Formula  Space group  Theory  Remark  Formation energy [eV per atom]  expt.
Bi2OTe2  #12  rVV10  -  -0.5  -
GaAl2Sb3  #156  LDA  -  -0.1  -
MgCN2  #166  HSE06  doubtful: it includes the strain energy of another functional's geometry  -0.6  formation enthalpy -61 kcal/mol (298 K)
Zr5Ru  #65  r2SCAN  -  -0.2  -
Ti2NiPd2  Cm  PBEsol  -  -0.5  -
wurtzite-stannite Cu2CdGeS4  -  PET-OMat-S (machine-learned potential)  -  -0.4  -
HfZrTiS6  P3m1  PBEsol  doubtful: it includes the strain energy of another functional's geometry  -1.5  -
AgHg2InS4  #121  LDA  -  -0.4  -
Cs4GaI5  #79  AM05  doubtful: it includes the strain energy of another functional's geometry  -1.3  -
NiPtAl2  P4/mmm  AM05  -  -0.8  -
Sc6BiAs2Se3  #12  r2SCAN  -  -1.6  -
ordered Ga0.375Al0.625P  #160  PBEsol  -  -0.5  -
V2NAs  #194  optB88-vdW  -  -0.8  -
CdBiS2Br  C2/m  rMS-RPBEl  -  -0.5  -
Pt3Ni2Au  #123  PBEsol  -  0.0  -
GePb5C2  #160  PBEsol  -  0.8  -
Pb3HgSe2Te2  #160  PET-MAD-S 1.6 (machine-learned potential)  -  -0.5  -
Y2ScAu3O6  #12  WC  doubtful: it includes the strain energy of another functional's geometry  -2.2  -
ordered Zn0.5Hg0.5BiAs  #6  PET-OMat-S (machine-learned potential)  -  0.1  -
Tl2AsF5  #107  rSCAN  -  -2.1  -
YTi2Ga4  #139  PBEsol  -  -0.6  -
SrZn4Si3  #123  PET-OMat-S (machine-learned potential)  -  -0.2  -
NiCu2  #139  r2SCAN  -  0.0  -
NaAlS2  #122  PET-OMAD-S (machine-learned potential)  -  -1.2  -
ZnPdNiIn  #216  LAK  -  -0.3  -
MnSe2  #194  BEEF-vdW  not the ground state  -0.4  MnSe2 (Pa-3): formation enthalpy -40 kcal/mol
GdSnO  #129  MS-PBEl  doubtful: it includes the strain energy of another functional's geometry  -2.1  -
Sn3Si11  R3m  AM05  doubtful: it includes the strain energy of another functional's geometry  0.1  -
fluorite-type LaH2  -  RPA@r2SCAN  -  -0.7  formation enthalpy -208 kJ/mol (298 K)
Sn5C3  I-42m  PBEsol+D3(BJ)  doubtful: it includes the strain energy of another functional's geometry  0.8  -
PtSnS2Se  #12  AM05  doubtful: it includes the strain energy of another functional's geometry  -0.3  -
HgSnAs2  #122  HSE06  -  -0.1  -